Calculated properties

Compound	Symmetry	Case	Functional	Threshold energy for strong absorption (10 per micrometer) [eV]	Reflectivity at 589 nm [%]	n at 589 nm	Extinction coefficient at 589 nm	n at 193 nm	Extinction coefficient at 193 nm	measured
Pb₃Te₂Br₂	C2/m	biaxially strained by -1.5% in the (001) plane	PBEsol	1.710	49.47	5.045	1.842	1.116	1.196	-
CdSc2SnO6	R3	-	PBEsol	3.853	15.58	2.304	0.000	2.006	1.388	-
Na₂Se₅	C2/m	[001], [010] shear strain component = +2.25%	PBEsol	0.846	48.66	3.862	2.540	1.509	1.426	-
Mg₂LaTaO₆	R-3	under 10 GPa	rMS-RPBEl	4.779	12.84	2.116	0.000	2.153	0.968	-
CaSiN2	P4/nmm	-	r²SCAN	3.697	15.95	2.329	0.022	2.612	0.884	-
CuAlS2	R3m	-	GAM	2.854	23.13	2.846	0.137	2.693	2.099	CuAlS2 (chalcopyrite, I-42d): refractive index = 2.4
AgGaS₂	R3m	-	PBEsol	2.222	33.12	3.667	0.388	2.275	2.213	AgGaS2 (chalcopyrite, I-42d): refractive index = 2.4
CsBrF₆	R-3m	at the lattice parameters of CsClF₆	HSE06	5.263	5.840	1.637	0.000	1.043	0.001	-
LiAgAl₂Sn₂Se₈	Imm2	-	HSE12s	2.805	24.20	2.881	0.376	2.292	2.392	-
SrPbHf₂O₆	Imm2	-	HSE06	5.072	13.82	2.183	0.000	2.834	1.192	-
Sr₂ZrPbO₆	P2₁/c	-	PBEsol	3.106	17.00	2.404	0.000	2.083	1.170	-
AlGaS2Se	Cmc21	-	B1WC	4.187	19.47	2.579	0.000	2.965	1.579	-
ZnGeO₃ ilmenite	-	biaxially strained by -1.5% in the (11-20) plane	PBEsol	4.135	13.69	2.175	0.000	2.301	0.712	-
ZrSnSi₂O₈	I-4	biaxially strained by +3% in the (001) plane	r²SCAN	4.006	12.47	2.092	0.000	2.341	0.440	-
Cd₂Pb₂Se₃Te	P3m1	-	PBE0	2.800	22.95	2.838	0.040	1.924	2.239	-
Te2O3F2	P-1	+1.2% uniaxial strain along [100]	rev-vdW-DF2	3.531	16.74	2.385	0.000	2.116	1.451	-
YLuH2O2S2	Pm	+2.4% biaxial strain in the (001) plane, other dimensions held	r²SCAN	4.011	15.20	2.278	0.000	2.168	1.327	-
AlAsSiS	P3m1	biaxially strained by -1% in the (0001) plane	HSE06+D3	3.296	22.69	2.819	0.000	2.271	2.051	-
CdHfF6	Fm-3m	-	r²SCAN	7.808	2.856	1.407	0.000	1.559	0.000	-
SiZrTi₂O₈	P422	-	r²SCAN	3.534	20.08	2.621	0.083	2.629	1.580	-
Bi₂TeO₆	Cmce	-	HSE06	4.067	15.48	2.297	0.000	2.684	1.240	-
Zn₃InAlSe₆	R3	biaxially strained by -1.5% in the (0001) plane	HSE06	3.833	19.29	2.566	0.000	2.508	1.768	-
BiAsO₄	I4₁/amd	at the lattice parameters of BiTaO₄	HSE06	4.601	11.84	2.049	0.000	2.122	1.125	unstrained BiAsO4 (β, I41/a): refractive index = 2.2 (at 589 nm, only one index listed)
InBiSb2S3Te3	Pm	-	rev-vdW-DF2	1.007	59.83	4.310	3.837	1.394	1.501	-